ordered Mg0.25Zn0.75F2 (space group Immm) was studied in DFT (PBEsol), where its ⟨ε_∞⟩ equals 2.449 and its polarization-averaged long-wavelength refractive index equals 1.565.
The (10-10) surface of ZrTi2N3 (space group P-3m1) (8.0 Å film) was studied in DFT (PBE), where its density of states N(E) averaged over approximately E_F ± 0.2 eV equals 0.551 states/eV per atom.
WMoSi4 (space group Cmmm) was studied in RPBE (remark: doubtful), where its density of states N(E) averaged over approximately E_F ± 0.2 eV equals 0.084 states/eV per atom.
A neutral N vacancy (next to 3 Ga and 1 In) in In3GaN3As (space group P3m1) (32-atom cell) was studied in r2SCAN meta-GGA, where its theoretical E_LUMO − E_HOMO equals 0.000 eV.
Within SCAN, a neutral Sn vacancy in SnSi2O6 (space group C2) (36-atom cell, from the pure elements) (remark: doubtful: it includes the strain energy of another functional's geometry) is found to have a formation energy of 11.28 eV.
Within PBEsol+D3(BJ)-ATM, the (11-20) surface of Ge3Si (space group R3m) (11.8 Å film, hydrogen-capped) is found to have a theoretical E_g of 0.83 eV.
Within r2SCAN+D3(BJ), the (010) surface plane of Al2 As2 In1 Sb1 (space group Imm2) (thickness t = 8.5 Å) (remark: doubtful: it includes the strain energy of another functional's geometry) is found to have an E_surf of 0.79 J m⁻².
The (11-20) surface plane of ordered Ga0.5Al0.5P0.5Sb0.5 (space group R3m) (thickness t = 4.1 Å) was studied in PBE+D3, where its EA equals 3.68 eV.
orthorhombic CoTe2 (space group Pnnm) was studied in DFT (PBE) (remark: doubtful), where its E_f equals -0.13 eV per atom. In experiments on it, the formation enthalpy is -19.5 kcal/mol, or -0.282 eV/atom (measured at 603-723 K, corrected to 298 K with estimated heat capacity change, emf cell).
Within MACE-MPA-0 (machine-learned potential), a neutral O vacancy (VO) (site 2 of 4) in ordered Sn0.5Ge0.25Si0.25O2 (space group Cmm2) (relative to the pure elements, supercell of 24 atoms) is found to have a formation energy of 4.16 eV.
Within TPSS, rock-salt AgCl (space group Fm-3m) is found to have a theoretical minimum direct energy gap of 3.089 eV. Experiment gives it a smallest direct gap of 5.15 eV.
Y3LuO6 (space group R3) was studied in MACE-MPA-0+D3(BJ) (machine-learned potential), where its E_f equals -3.79 eV per atom.
Within PW91, Hf at the Bi position (HfBi) (next to 2 Se and 4 Te) in Bi2 Sb4 Se2 Te7 (space group P1) (1 out of 4) (remark: doubtful: it includes the strain energy of another functional's geometry) is found to have a substitutional energy of -1.52 eV.
Within DFT (PBE), C at the N position (CN) (site 3 of 4) in ordered AlTa0.5Nb0.5N2O (space group P1) (1 out of 12) is found to have a net magnetic moment of the simulation cell (spin only) of 1 μB and a maximum site-projected spin moment of 0.295 μB.
Within PBE+D3(BJ), an atomically thin sheet of Hf1 S4 Se4 Sn3 (space group Pm) (2 ML) is found to have an average nearest-neighbour interatomic distance of 2.617 Å, an out-of-plane distance between the outermost atoms of 9.246 Å and an average interlayer spacing of 5.978 Å.
Within DFT-LDA, Co2 Ge2 La1 (space group I4/mmm) is found to have a theoretical E_g of 0.00 eV.